Within HISS, the (11-20) surface of SrMgSe2 (R-3m) (10.3 Å film) is found to have a calculated band-gap energy of 2.71 eV.

The neutral H interstitial in sodium yttrium oxide (C2/c) (32-atom cell, from the pure elements) was studied in r2SCAN (remark: doubtful: it includes the strain energy of another functional's geometry), where its energy of formation equals 2.76 eV.